Formula & Case & Method & Remark & E$_{TS}$ − E$_{IS}$, with the adsorbed reactant as initial state [eV] \\
\hline
CH$_{3}$CH$_{2}$I* dissociation to CH$_{2}$CH$_{2}$I* and H* on the PhEt-covered Mo(110) surface (1.7 PhEt/nm²) & 1.75 nm² cell, PhEt: ethylbenzene & r2SCAN+rVV10//rev-vdW-DF2 & the same calculation in rev-vdW-DF2 missed its lab check on clean surfaces' barriers; the layer rearranges into a higher form than its reference, and a lower one may exist; the search may have missed a lower arrangement of the layer; the saddle is mainly another motion than the bond's breaking; a reactant or product has no intact minimum; further bonds break past the saddle & 0.24 \\
*Pt(C$_{2}$H$_{5}$)F$_{5}$ → *Pt(C$_{2}$H$_{4}$)F$_{5}$ + *H over Pt(111) & - & r2SCAN+rVV10//rev-vdW-DF2 & the same calculation in rev-vdW-DF2 missed its lab check; further bonds break past the saddle & 0.90 \\